Calculations on a 2D sheet of Y3BiO4Cl4 with MACE-MPA-0 (machine-learned potential) (remark: doubtful: the cell and its end members may not have kept one structure) yield an energy of mixing from BiOCl and YOCl as such sheets of 2.583 meV/atom.
With RPBE, we obtain for a sheet of YBi3O4Cl4 (remark: doubtful: it includes the strain energy of another functional's geometry) an energy of mixing from BiOCl and YOCl as such sheets of 5.429 meV/atom.